DFT results

formula  symmetry  case  method  remark  surface energy γ [J/m^2]
Na-Ca-Pd-Al compound NaCaPd8Al2  P4/nmm, No. 129  (203) surface plane  r2SCAN  -  1.24
Na4Cu6Cd2As4S13  I-42m  (312) surface  r2SCAN  may be polar  0.40
Zr6CO2(10-10) slab  P-31m, No. 162  -  r2SCAN  -  1.66
zirconium nickel nitride (Zr3NiN)  Cmcm, No. 63  (011) surface plane, no spin  r2SCAN  -  2.01
vanadium phosphide (VP2)  I4/mcm, No. 140  (213) surface plane  r2SCAN  -  1.17
MgAl6GeP8(012) slab  Pm, No. 6  -  r2SCAN  -  0.90
Rh3PdIn4  I4/mmm  (213) surface  r2SCAN  -  1.22
Cs2K3Mg4F13  I4/mmm  (100) surface  r2SCAN+rVV10  -  0.59
HfZr2CN2(130) slab  Immm, No. 71  -  r2SCAN  -  1.70
zirconium germanide (Zr5Ge3)  I4/mcm, No. 140  (100) surface plane  r2SCAN  -  1.87
K2BaAu4  Immm  (001) surface  r2SCAN  -  0.15
skutterudite Co2Ge3S3(01-12) slab  -  no spin  r2SCAN  may be polar  1.27
Ag2HgSiO4(121) slab  I-4, No. 82  -  r2SCAN  -  0.57
yttrium silver hafnium selenide (YAgHfSe4)  P4122, No. 91  (210) surface plane  r2SCAN  -  0.64
strontium cerium oxide (SrCe2O4)  Cmcm, No. 63  (130) surface plane  r2SCAN  -  0.71
mercury bismuth antimonide (Hg3Bi4Sb2)  P-1, No. 2  (011) surface plane  r2SCAN+rVV10  -  0.44
Mg4As2Te(210) slab  Fd-3m, No. 227  -  r2SCAN+rVV10  -  0.86
Ag2BiBr2F3(100) slab  C2/m, No. 12  -  r2SCAN  -  0.05
Ti2Ge3Si(102) slab  Pmma, No. 51  -  r2SCAN  -  1.25
scandium copper antimonide (ScCuSb)  R3m, No. 160  (01-15) surface plane  r2SCAN  -  1.24
BaGe2  Pnma  (010) surface  r2SCAN  -  0.51
Ca4(CN2)N2(201) slab  Pnma, No. 62  -  r2SCAN+rVV10  may be polar  1.02
SrCa2Be2ZnSi3(101) slab  Cmcm, No. 63  -  LDA  -  1.22
MgGeV2O8(11-2) slab  C2/m, No. 12  -  r2SCAN  -  0.72
Rb2Na  P63/mmc  (11-23) surface  r2SCAN+rVV10  perhaps lowered by a distortion  0.09
Cd5Se4S(11-21) slab  P3m1, No. 156  -  r2SCAN+rVV10  -  0.51
sodium niobium telluride (NaNbTe2)  P63/mmc, No. 194  (0001) surface plane  r2SCAN+rVV10  may be polar  0.87
scandium platinum phosphide (ScPtP)  Pnma, No. 62  (210) surface plane  r2SCAN  -  0.98
BiGaTeO6(0001) slab  P-31c, No. 163  -  r2SCAN  -  0.77
TaWSi4  P6422  (0001) surface  r2SCAN  -  2.28
GaSeI(010) slab  Pca21, No. 29  -  r2SCAN+rVV10  -  0.11
Ta5CN4(01-15) slab  R-3m, No. 166  -  r2SCAN  -  2.92